Simulation summary

At the HSE06 level, the (110) surface plane of kesterite CZTS (terminated by CuSnS2 over S, from the bulk band edges) shows an ionization energy of 5.60 eV. Experiment gives Cu2ZnSnS4 (I-4) an ionisation energy of 5.28 eV (single crystal, XPS).
According to r²SCAN with HSE06 band edges, substitutional Ge on the As site in rhombohedral lithium hexafluoroarsenate in R-3 (at the allowed chemical potentials that minimize its formation energy) (remark: further charges may be stable) has a charge-state 0 formation energy (EF at the VB maximum) of 0.29 eV and a charge-state -1 formation energy (EF at the VB maximum) of 4.23 eV.